compound; symmetry; case; theory; remark; result
orthorhombic La2Pd3Cu2; Cmcm; -; r2SCAN; -; bulk modulus K 93 GPa
rhombohedral ordered Hf0.5Zr1.5C; R-3m; -; r2SCAN; -; formation enthalpy -0.75 eV atom⁻¹
cubic MgAl5O8; F-43m; (311) face; r2SCAN; perhaps lowered by a distortion; specific surface energy 0.27 J/m^2
hexagonal Ca3SiO5; P63mc; -; Boltzmann equation in r2SCAN; -; "r2SCAN BTE coherent share of κ_lat at room temperature 11.49 %; κ_ph anisotropy (most conductive over least conductive direction) at room temperature in r2SCAN 1.01; lowest directional κ_L at room temperature (r2SCAN) 3.54 W/(m·K); mean relative phonon linewidth at room temperature (r2SCAN) 2.5 %; orientation-averaged phonon thermal conductivity at room temperature from r²SCAN Boltzmann transport calculations 3.55 W/(m·K)"
trigonal Hf2NbC3; P-3m1; -; the bands' velocities (r2SCAN, with PBEsol's spin-orbit correction); -; plasma frequency (r2SCAN, with any SOC correction) 4.78 eV
trigonal Sr3Ga3TaSi2O14; P321; -; r2SCAN; -; r2SCAN phonon thermal conductivity κ_ph in the direction of best heat conduction at room temperature 2.31 W/(m·K)
hexagonal CoNb3S6; P6322; -; r2SCAN, by a search for non-collinear orders; -; net magnetisation with non-collinear spins allowed 0.00 μB per formula unit
Sc2V3O8; C2/m; (31-1) surface; r2SCAN; -; ionization potential (IP) 4.42 eV
monoclinic ZnZrNb2O8; C2/c; -; HSE06; -; static k value 26.2
rhombohedral Ba2Hf7O16; R-3; -; HSE06; -; "computed minimum direct band gap 5.94 eV; D_calc 9.15 g/cm3; formation energy with respect to competing phases 38 meV atom⁻¹"
HoAl3; Pm-3m; -; r2SCAN; -; formation enthalpy -0.46 eV atom⁻¹
orthorhombic MgZn2Te3; Imm2; temperature: 900, bands: hse06, doping: 20; Boltzmann transport at a constant relaxation time (r2SCAN's bands fitted to HSE06's, with spin-orbit coupling); -; "Seebeck coefficient at 900 K and a hole concentration of 10²⁰ cm⁻³ in the constant relaxation time approximation 245 μV K⁻¹; p-type conductivity mass at 900 K and a doping level of 10²⁰ cm⁻³ 0.67 m0; Fermi surface complexity factor at 900 K for a hole concentration of 10²⁰ cm⁻³ 1.8; power factor S²σ at optimal hole doping at 900 K for a relaxation time of 10 fs 33.5 μW/(cm K²); best-axis power factor S²σ at optimal hole doping at 900 K for a relaxation time of 10 fs 35.6 μW/(cm K²); best-to-worst-axis S²σ ratio at 900 K, at the hole concentration that maximizes the best-axis S²σ 1.1"
orthorhombic Y4GeTe3; Cmmm; -; r2SCAN; -; "root mean square Fermi velocity 5.68 10⁵ m/s; a-axis plasma frequency 3.29 eV; b-axis plasma energy ħω_p 3.34 eV; ω_p,c 3.49 eV"
elpasolite K2NaInF6; -; (111) face; r2SCAN; perhaps lowered by a distortion; specific surface energy 0.48 J/m^2
tetragonal Ni5SnAs2; I4/mmm; -; r2SCAN; -; formation enthalpy -0.05 eV atom⁻¹
tetragonal ordered AlAs0.5P0.5; P-4m2; -; r2SCAN; -; net magnetization 0.00 μ_B/atom
cubic Y3Sb5O12; I-43m; (100) face; r2SCAN; -; specific surface energy 0.97 J/m^2
hexagonal Ba3SrNb2O9; P63/m; -; an optimally tuned hybrid (PBE-based); -; "SR exact-exchange weight from optimal tuning 23.4 %; spread of the Wannier function used for tuning 1.46 Å²"
SrRhP; Pnma; -; Meep, on r2SCAN+rVV10; -; "wire-grid polarizer extinction ratio at 365 nm 14.1 dB; TM transmittance of the wire-grid polarizer at 365 nm 65 %"
Ca3CdO4; Cmmm; -; r2SCAN; -; formation enthalpy -2.74 eV atom⁻¹
monoclinic Zn2WO4; C2/c; -; HSE06 with independent particles, at long wavelengths; -; "static birefringence Δn (HSE06, IPA) 0.205; static refractive index (HSE06, independent-particle approximation) 2.41"
trigonal Mg2CdO3; P-3m1; temperature: 300, mass of: Cd, mass: 24.3; Boltzmann equation in r2SCAN, with Cd's mass set to 24.3; -; "relative coherence contribution to the lattice thermal conductivity at room temperature (BTE, r2SCAN, one element's mass changed) 3.01 %; 4-phonon to total scattering rate ratio τ_4ph⁻¹/τ_tot⁻¹ for heat-carrying modes with one element's mass rescaled (phonon BTE, r2SCAN, 300 K) 10.6 %; mean free path above which phonons carry half of the heat at room temperature (Boltzmann transport equation, r²SCAN, altered mass for one element) 15.0 nm; BTE-calculated LTC along the a axis at room temperature using r2SCAN with one element assigned a different mass 19.23 W/(m·K); κ_L along b at room temperature (r2SCAN, phonon BTE, modified mass for one element) 19.23 W/(m·K); c-axis lattice thermal conductivity at room temperature from the Boltzmann transport equation in r2SCAN with the atomic mass of one element altered 18.78 W/(m·K)"
tetragonal Dy2Hg3; I4/mmm; -; r2SCAN; -; "D_calc 12.65 g/cm3; formation energy with respect to competing phases 52 meV atom⁻¹; total density of states (TDOS) at E_F 0.48 per eV per atom"
trigonal BaGeTeO6; P312; -; HSE06; -; "computed minimum direct band gap 5.29 eV; computed electronic band gap E_g with SOC included 5.13 eV; D_calc 5.47 g/cm3; formation energy with respect to competing phases -60 meV atom⁻¹"